Computed values

rev-vdW-DF2 run on GeBiSbTe4 [R3m, no. 160], substitutional gallium impurity at the germanium site, 1 in 4 finished: cell parameter a = 4.302 Å, unit cell dimension c = 41.47 Å, average nearest-neighbor distance at the 3-coordinate dopant site = 2.854 Å, relative variation of the volume per atom = -0.532 %